DFT results

Crystal; Space group; Functional; 450 nm reflectance [%]; 550 nm reflectance [%]; 633 nm reflectance [%]; 650 nm reflectance [%]
SrCaTiNbO6; F-43m; r2SCAN+U; 8; 5; 1; 0.0
Hf-Fe-Ga compound Hf2FeGa; #123; DFT-r2SCAN; 51; 54; 51; 51